First-principles data

crystal; symmetry; functional; DOS within ~0.4 eV of EF [states/eV per atom]; electron spin polarization in an energy window around EF [%]; largest single-site spin moment (m_max) [μB]
Fe2CuAl3; P4/mmm; DFT (PBEsol); 0.858; -3.98; 0.049